Computed values

With r²SCAN-L, we obtain for TlCl2Br in Cm (remark: doubtful) a direction-averaged hole mass mh (harmonic mean) of 2.309 m₀.
Calculations on monoclinic Sr₂ScZrO₆ in P2₁/c with r²SCAN yield a density of electronic states g(E) within roughly 0.4 eV on either side of the Fermi level of 0.874 states/eV per atom.
With r²SCAN, we obtain for tetragonal Y₂Pd₉Te in P4/mmm a unit-cell edge length a of 4.079 Å and a cell parameter along the c axis of 12.26 Å.
Calculations on the (001) surface of VCr2Pt8 in Immm (5.8 Å film) with r²SCAN+rVV10 (remark: doubtful: it includes the strain energy of another functional's geometry) yield a surface energy per unit area of 2.37 J/m2.